silicon-I, beryllium substitutional, charge -1, spin 1/2, about Cs symmetry, nucleus: Be with 4 Si at 2.20 to 2.33 Å, part of the defect, 2.33 Å from the atom with the most spin / r²SCAN on HSE06 geometries (remark: probably depends on the cell's size) / A$_{iso}$(⁹Be): -1.76 MHz / axial hyperfine constant (A∥ − a$_{iso}$)/2 of the ⁹Be nucleus: -1.38 MHz / C$_{Q}$(⁹Be): 0.58 MHz / Voronoi spin population of the atom: 0.094 electrons